Calculated properties

HSE gives ScTi2Ru3 [P4/mmm, tetragonal] a density of states within about 0.4 eV of the Fermi energy of 0.286 states/eV per atom.